DFT results

According to r2SCAN meta-GGA, the CrFe₅Al₄ (110) surface [P4/mmm] (t_film = 8.0 Å) (remark: doubtful) has a near-Fermi-level density of states (DOS, window half-width ≈ 0.2 eV) of 0.539 states/eV per atom, a spin polarisation in the vicinity of the Fermi level of -33.52 % and a highest spin moment of any atom of 3.748 μB.
According to GGA-PBEsol, the ScW (001) surface [P4/nmm] (t_film = 22.5 Å) has a near-Fermi-level density of states (DOS, window half-width ≈ 0.2 eV) of 0.802 states/eV per atom.
According to GGA-PBEsol, TaFe [Pm-3m] has a near-Fermi-level density of states (DOS, window half-width ≈ 0.2 eV) of 0.773 states/eV per atom, a mean Fermi velocity ⟨v_F⟩ of 4.551 10⁵ m/s, a spin polarisation in the vicinity of the Fermi level of 67.10 %, a highest spin moment of any atom of 1.066 μB, a magnetocrystalline anisotropy energy (positive for an easy axis) of 0.000 meV/atom and a MAE per unit volume (positive for easy-axis anisotropy) of 0.000 MJ/m³.
According to MVS, MnIr₂Al₄ [R-3m] has a near-Fermi-level density of states (DOS, window half-width ≈ 0.2 eV) of 0.251 states/eV per atom, a spin polarisation in the vicinity of the Fermi level of -30.06 % and a highest spin moment of any atom of 3.653 μB.
According to GGA-PBEsol, the (100) surface of HfZr2N [Cmc21] (4.8 Å film) has a near-Fermi-level density of states (DOS, window half-width ≈ 0.2 eV) of 1.005 states/eV per atom.
At the HSE06 hybrid DFT level, the LaPtPdGa₂ (100) surface [P4/nmm] (t_film = 6.5 Å) shows a near-Fermi-level density of states (DOS, window half-width ≈ 0.2 eV) of 0.410 states/eV per atom.
According to HSE06 hybrid DFT, the Ti₃TaGa₂C₂ (11-20) surface [P3m1] (t_film = 4.6 Å) has a near-Fermi-level density of states (DOS, window half-width ≈ 0.2 eV) of 0.422 states/eV per atom.
At the r2SCAN+SOC level, the LaPdGaAl (11-20) surface [R3m] (t_film = 8.5 Å) shows a near-Fermi-level density of states (DOS, window half-width ≈ 0.2 eV) of 0.727 states/eV per atom.
According to r2SCAN meta-GGA, the CrRh₂Te₄ (001) surface [C2/m] (t_film = 17.8 Å) has a near-Fermi-level density of states (DOS, window half-width ≈ 0.2 eV) of 0.550 states/eV per atom, a spin polarisation in the vicinity of the Fermi level of 23.24 % and a highest spin moment of any atom of 3.426 μB.
According to DFT-LDA, the ScPtAgIn (110) surface [F-43m] (t_film = 11.6 Å) (remark: doubtful) has a near-Fermi-level density of states (DOS, window half-width ≈ 0.2 eV) of 0.536 states/eV per atom.
According to GGA-PBEsol, Ca₄Ag₂ZnGa [R-3m] has a near-Fermi-level density of states (DOS, window half-width ≈ 0.2 eV) of 0.559 states/eV per atom, a Voigt–Reuss–Hill shear modulus of 25.17 GPa, a Young's modulus (Voigt–Reuss–Hill average) of 62.83 GPa, an elastic modulus C11 of 80.62 GPa, an elastic modulus C12 of 24.85 GPa and an elastic modulus C13 of 19.28 GPa.
At the HSE06 hybrid DFT level, the TiNb₂C₂ (110) surface [C2/c] (t_film = 17.8 Å) shows a near-Fermi-level density of states (DOS, window half-width ≈ 0.2 eV) of 0.384 states/eV per atom.
At the GGA-PBEsol level, the LuAlSi (110) surface [Cmcm] (t_film = 14.7 Å) shows a near-Fermi-level density of states (DOS, window half-width ≈ 0.2 eV) of 0.420 states/eV per atom.
At the HSE06 hybrid DFT level, a (0001)-oriented film of MgAg₃Zn₃ (~9 Å thick, indexed on the ordered crystal's axes, outermost Ag replaced by Cu) (remark: doubtful) shows a near-Fermi-level density of states (DOS, window half-width ≈ 0.2 eV) of 0.419 states/eV per atom.
At the r2SCAN meta-GGA level, the Pd₅Zn₄Al (110) surface [P4/mmm] (t_film = 8.6 Å) (remark: doubtful) shows a near-Fermi-level density of states (DOS, window half-width ≈ 0.2 eV) of 0.297 states/eV per atom.
At the GGA-PBEsol level, the (110) surface of Ag5Ga4 [I4/mmm] (21.0 Å film) shows a near-Fermi-level density of states (DOS, window half-width ≈ 0.2 eV) of 0.312 states/eV per atom.
According to rev-vdW-DF2, FeCo₄Ni₄ [I4/mmm] has a near-Fermi-level density of states (DOS, window half-width ≈ 0.2 eV) of 1.048 states/eV per atom, a spin polarisation in the vicinity of the Fermi level of -68.86 % and a highest spin moment of any atom of 2.609 μB.
At the optPBE-vdW level, a 2D sheet of TaSnSSe₃ [Pm] (thickness of 2 layers) shows a near-Fermi-level density of states (DOS, window half-width ≈ 0.2 eV) of 0.388 states/eV per atom.
At the GGA-PBEsol level, a (11-20)-oriented film of ScMoC₂ (~8 Å thick, indexed on the ordered crystal's axes, outermost Sc replaced by Lu) shows a near-Fermi-level density of states (DOS, window half-width ≈ 0.2 eV) of 0.453 states/eV per atom, a spin polarisation in the vicinity of the Fermi level of 4.25 % and a highest spin moment of any atom of 0.318 μB.
At the HSE06 hybrid DFT level, the Sc₃C (11-20) surface [R-3m] (t_film = 8.2 Å) shows a near-Fermi-level density of states (DOS, window half-width ≈ 0.2 eV) of 0.568 states/eV per atom.
At the GGA-PBEsol level, the HfZrMoIr (110) surface [F-43m] (t_film = 11.5 Å) shows a near-Fermi-level density of states (DOS, window half-width ≈ 0.2 eV) of 0.982 states/eV per atom.
According to GGA-PBEsol, the CaCu₂Al₂ (100) surface [P4/nmm] (t_film = 6.2 Å) (remark: doubtful) has a near-Fermi-level density of states (DOS, window half-width ≈ 0.2 eV) of 0.524 states/eV per atom.
According to r2SCAN meta-GGA, the (100) surface of YCo2AlC [Cmcm] (5.7 Å film) has a near-Fermi-level density of states (DOS, window half-width ≈ 0.2 eV) of 0.708 states/eV per atom.
According to r2SCAN+SOC, YNbSi [I4/mmm] has a near-Fermi-level density of states (DOS, window half-width ≈ 0.2 eV) of 1.025 states/eV per atom.
According to r2SCAN+rVV10, the (100) surface of alpha-Sr2VO4 [I4/mmm] (3.8 Å film) has a near-Fermi-level density of states (DOS, window half-width ≈ 0.2 eV) of 0.188 states/eV per atom, a spin polarisation in the vicinity of the Fermi level of 100 % and a highest spin moment of any atom of 0.819 μB.
At the mBEEF level, the Pd₄Ge (100) surface [Cmmm] (t_film = 8.0 Å) shows a near-Fermi-level density of states (DOS, window half-width ≈ 0.2 eV) of 0.384 states/eV per atom.
According to HSE06 hybrid DFT, Rh₂ZnIn₂ [P4/mbm] has a near-Fermi-level density of states (DOS, window half-width ≈ 0.2 eV) of 0.300 states/eV per atom.
According to WC, the (10-11) surface of Mg7In2 [P-31m] (8.1 Å film) has a near-Fermi-level density of states (DOS, window half-width ≈ 0.2 eV) of 0.425 states/eV per atom.
At the r2SCAN meta-GGA level, a (11-20)-oriented film of LaTaSi₃ (~9 Å thick, indexed on the ordered crystal's axes, outermost Si replaced by Ga) shows a near-Fermi-level density of states (DOS, window half-width ≈ 0.2 eV) of 0.557 states/eV per atom.
According to GGA-PBEsol, the V₉Cu (010) surface [Cmmm] (t_film = 5.9 Å) has a near-Fermi-level density of states (DOS, window half-width ≈ 0.2 eV) of 1.352 states/eV per atom.
At the DFT-LDA level, the Ir₂CoZn (110) surface [P4mm] (t_film = 7.6 Å) shows a near-Fermi-level density of states (DOS, window half-width ≈ 0.2 eV) of 1.274 states/eV per atom, a spin polarisation in the vicinity of the Fermi level of -25.11 % and a highest spin moment of any atom of 1.332 μB.
According to HSEsol, the (100) surface of Sc6CN2 [C2/m] (13.7 Å film) has a near-Fermi-level density of states (DOS, window half-width ≈ 0.2 eV) of 0.498 states/eV per atom.